When the SiH2-elimination step cyclo[CH(SiH2)CHCHCHCH]* → (Cp)* + SiH2* on a Mo/Si-terminated tetragonal MoSi2(110) slab is calculated with rev-vdW-DF2, the breaking Si-C bond distance at the TS is 2.54 angstrom, the magnitude of the TS imaginary frequency with the slab atoms held fixed is 93 cm-1, the q_ads(TS), net Bader charge is -1.02 e and the ZPE(TS) − ZPE(reactant state) is -0.05 eV.